At the PBE0 level, xenotime-type ScPO₄ (remark: the highest of several in any direction) shows a LO phonon at Γ of 1224 cm⁻¹. At the DFT-HSE06 level, Aurivillius-phase SrBi₂Nb₂O₉ (space group Cmc2₁, orthorhombic) (remark: the highest of several in any direction) shows a LO phonon at Γ of 903 cm⁻¹.